CuZn2O3 (space group #131); r2SCAN; magnetization M 0.00 μB/atom
ScFe2Ge (space group #194); PBEsol; magnetization M 0.77 μB/atom
Sr3(O3)(O2)2 (space group C2); r2SCAN; magnetization M 0.00 μB/atom
MnCo2Ir (space group #129); r2SCAN; magnetization M 0.00 μB/atom
BiPtO4 (space group #13); r2SCAN+rVV10; magnetization M 0.00 μB/atom
NaCdInBi2 (space group #10); r2SCAN+rVV10; magnetization M 0.00 μB/atom
Co6PdPt (space group #225); r2SCAN; magnetization M 1.58 μB/atom
CoIr2S4 (space group #227); r2SCAN; magnetization M 0.00 μB/atom